Calculated properties

Q: What does r2SCAN+rVV10 give for the reaction O-Mn(C5H5)* + N2H4 → O-Mn(NHNH2)* + CpH (co-reactant's ligand exchange; following O-H* + MnCp2 → O-Mn(C5H5)* + CpH; the grafted Mn is bonded to one O and one OH of the surface) on silanol-terminated SiO2(101) in the α-cristobalite structure, αOH = 4.9 OH/nm² (single silanols only) (1.63 nm² cell) (remark: this method missed its lab check on barriers; the reference surface isn't in its lowest form)?
A: The transition-state energy relative to the adsorbed state is 1.04 eV and the transition-state energy relative to the separated reactants is -0.04 eV.